AlSi23C23N (Cm) | derived from HSE06, and from the study of doping limits (r2SCAN, against HSE06's band edges) | width of the Fermi-level window between the doping limits 1.26 eV
Li3TlTiSe4 (Pnma) | derived from HSE06, and from the study of doping limits (r2SCAN+rVV10, against HSE06's band edges) | width of the Fermi-level window between the doping limits 1.20 eV
SnMg3Li2P4 (I-42m) | derived from HSE06, and from the study of doping limits (r2SCAN, against HSE06's band edges) | width of the Fermi-level window between the doping limits 0.53 eV
Au2ZnO4 (Fddd) | derived from HSE06, and from the study of doping limits (r2SCAN, against HSE06's band edges) | width of the Fermi-level window between the doping limits 1.15 eV
SnHgCu2Te2S2 (C2) | derived from HSE06, and from the study of doping limits (r2SCAN+rVV10, against HSE06's band edges) | width of the Fermi-level window between the doping limits 0.37 eV
Ga5CuS8 (P-42m) | derived from HSE06, and from the study of doping limits (r2SCAN+rVV10, against HSE06's band edges) | width of the Fermi-level window between the doping limits 1.12 eV
Al2Si34C35O (Amm2) | derived from HSE06, and from the study of doping limits (r2SCAN, against HSE06's band edges) | width of the Fermi-level window between the doping limits 1.06 eV
Zn5Te4S (Imm2) | derived from HSE06, and from the study of doping limits (r2SCAN+rVV10, against HSE06's band edges) | width of the Fermi-level window between the doping limits 2.33 eV
MgLi2GeTe4 (Pmn2_1) | derived from HSE06, and from the study of doping limits (r2SCAN, against HSE06's band edges) | width of the Fermi-level window between the doping limits 0.62 eV
Al6Mg9Na8SiP16 (P1) | derived from HSE06, and from the study of doping limits (r2SCAN, against HSE06's band edges) | width of the Fermi-level window between the doping limits 0.68 eV
Al2Zn3MgAgLiO8 (P1) | derived from HSE06, and from the study of doping limits (r2SCAN, against HSE06's band edges) | width of the Fermi-level window between the doping limits 0.30 eV
TaRhO4 (I4_1md) | derived from HSE06, and from the study of doping limits (r2SCAN, against HSE06's band edges) | width of the Fermi-level window between the doping limits 0.95 eV
Ga5AgSe8 (P-4) | derived from HSE06, and from the study of doping limits (r2SCAN+rVV10, against HSE06's band edges) | width of the Fermi-level window between the doping limits 0.56 eV
AlZn2AgO4 (Pmn2_1) | derived from HSE06, and from the study of doping limits (r2SCAN, against HSE06's band edges) | width of the Fermi-level window between the doping limits 1.00 eV
Al2MgSiC3 (P6_3mc) | derived from HSE06, and from the study of doping limits (r2SCAN, against HSE06's band edges) | width of the Fermi-level window between the doping limits -0.53 eV
NaSbS2 (P1) | derived from HSE06, and from the study of doping limits (r2SCAN, against HSE06's band edges) | width of the Fermi-level window between the doping limits 0.42 eV
NaInGeSe4 (I-4) | derived from HSE06, and from the study of doping limits (r2SCAN+rVV10, against HSE06's band edges) | width of the Fermi-level window between the doping limits 0.94 eV
Ga4Mg5Li2Te12 (Pc) | derived from HSE06, and from the study of doping limits (r2SCAN, against HSE06's band edges) | width of the Fermi-level window between the doping limits 0.69 eV
GaInLi2Si2Te2Se6 (P1) | derived from HSE06, and from the study of doping limits (r2SCAN+rVV10, against HSE06's band edges) | width of the Fermi-level window between the doping limits 0.71 eV
Zn2GeSiAs4 (I-4) | derived from HSE06, and from the study of doping limits (r2SCAN, against HSE06's band edges) | width of the Fermi-level window between the doping limits 1.42 eV
InHg2AgSe4 (Cm) | derived from HSE06, and from the study of doping limits (r2SCAN+rVV10, against HSE06's band edges) | width of the Fermi-level window between the doping limits 0.39 eV
MgNaGeSe3 (C2/m) | derived from HSE06, and from the study of doping limits (r2SCAN+rVV10, against HSE06's band edges) | width of the Fermi-level window between the doping limits 0.53 eV
Ga3Mg2Ag2NaS8 (P2) | derived from HSE06, and from the study of doping limits (r2SCAN, against HSE06's band edges) | width of the Fermi-level window between the doping limits 1.21 eV
InCuSiS4 (I-4) | derived from HSE06, and from the study of doping limits (r2SCAN, against HSE06's band edges) | width of the Fermi-level window between the doping limits 1.61 eV
Al3SbTe3 (Pc) | derived from HSE06, and from the study of doping limits (r2SCAN+rVV10, against HSE06's band edges) | width of the Fermi-level window between the doping limits 1.35 eV
AlCuSiSe4 (I-4) | derived from HSE06, and from the study of doping limits (r2SCAN+rVV10, against HSE06's band edges) | width of the Fermi-level window between the doping limits 1.20 eV
Al3Ga3Cu2TeS9 (P1) | derived from HSE06, and from the study of doping limits (r2SCAN, against HSE06's band edges) | width of the Fermi-level window between the doping limits 0.56 eV
BaWS4 (I41/acd) | derived from HSE06, and from the study of doping limits (r2SCAN+rVV10, against HSE06's band edges) | width of the Fermi-level window between the doping limits 2.08 eV
Al6Cd2Te11 (P2_1) | derived from HSE06, and from the study of doping limits (r2SCAN+rVV10, against HSE06's band edges) | width of the Fermi-level window between the doping limits 0.16 eV
AlSi10C12P (P3) | derived from HSE06, and from the study of doping limits (r2SCAN, against HSE06's band edges) | width of the Fermi-level window between the doping limits 0.99 eV
Zn2ZrTiN4 (Pc) | derived from HSE06, and from the study of doping limits (r2SCAN, against HSE06's band edges) | width of the Fermi-level window between the doping limits 0.64 eV
Cu2CaNa2Ge2Se6 (C2) | derived from HSE06, and from the study of doping limits (r2SCAN+rVV10, against HSE06's band edges) | width of the Fermi-level window between the doping limits 0.36 eV